Pd21Ge8 in I41/a, #88; r2SCAN+rVV10; cell volume per atom: 14.8 Å3/atom
CuInSnSe4 in Imma, #74; hybrid HSE06, at 300 K with vibrations; HSE06 volume at 300 K including vibrational effects: 24.62 Å3/atom